reaction Ir(cod)(Cp)* + O* → Ir(Cp)* + cyclo[CH(O)CH2CH2CHCHCH2CH2CH]* on Ir(100), cod: 1,5-cyclooctadiene; r2SCAN+rVV10//rev-vdW-DF2 (remark: the same calculation in rev-vdW-DF2 missed its lab check; the path may rise further; only an estimate, as no saddle converged); reaction barrier referenced to the separately adsorbed reactants: 2.14 eV
the reaction Rh(acac)2* + H* → Rh(acac)* + Hacac* on Rh(100), Hacac: acetylacetone (enol), acac: acetylacetonate; optB88-vdW//rev-vdW-DF2 (remark: the same calculation in rev-vdW-DF2 missed its lab check; the saddle is only one stage's, and another may be higher; DFT didn't follow the whole path); reaction barrier referenced to the separately adsorbed reactants: 1.14 eV